r²SCAN+rVV10 run on B2O3 [Cc] finished: ρ = 2.38 g/cm3, formation energy ΔEcp relative to the most competing phases = 50 meV/atom, energy of cohesion = 6.76 eV per atom; vs experiment: B2O3 (amorphous, glass): density 1.83 g/cm³ (water-free reference density); B2O3 (phase not stated): cohesive energy 6.4943 eV per atom (single crystal, 0 K)
r²SCAN run on NaLiRu2O6 [R-3] finished: ρ = 5.31 g/cm3, formation energy ΔEcp relative to the most competing phases = 42 meV/atom, energy of cohesion = 4.63 eV per atom
r²SCAN run on ScPd4AuGe [P4/mmm] finished: ρ = 10.77 g/cm3, energy of cohesion = 4.67 eV per atom, total DOS at the Fermi energy = 0.19 per eV per atom
r²SCAN+rVV10 run on Rb2PuF6 [R-3m] finished: ρ = 3.13 g/cm3, formation energy ΔEcp relative to the most competing phases = 129 meV/atom, energy of cohesion = 4.66 eV per atom
r²SCAN run on NaLuS2 [P-3m1] finished: ρ = 4.95 g/cm3, formation energy ΔEcp relative to the most competing phases = 46 meV/atom, energy of cohesion = 4.89 eV per atom
r²SCAN+D4 run on N2S3O5 [Cm] finished: ρ = 2.04 g/cm3, formation energy ΔEcp relative to the most competing phases = 230 meV/atom
r²SCAN run on W2OsB2 [Immm] finished: ρ = 17.05 g/cm3, formation energy ΔEcp relative to the most competing phases = 69 meV/atom, energy of cohesion = 7.52 eV per atom, total DOS at the Fermi energy = 0.36 per eV per atom
r²SCAN+rVV10 run on CsSb4O6Cl [P6/mmm] finished: ρ = 4.59 g/cm3, formation energy ΔEcp relative to the most competing phases = 76 meV/atom, energy of cohesion = 4.05 eV per atom
r²SCAN+rVV10 run on Be3Mn4As2Te4 [P-4m2] finished: ρ = 5.21 g/cm3, energy of cohesion = 3.61 eV per atom
r²SCAN run on PrBi6Te [Pm] finished: ρ = 9.17 g/cm3, total DOS at the Fermi energy = 0.109 per eV per atom
r²SCAN+rVV10 run on ArW2Te4 [P-3m1] finished: ρ = 7.95 g/cm3, energy of cohesion = 3.90 eV per atom
r²SCAN run on Zr2Mn3Co3Ir2 [I-4] finished: ρ = 10.35 g/cm3, energy of cohesion = 5.40 eV per atom, total DOS at the Fermi energy = 0.32 per eV per atom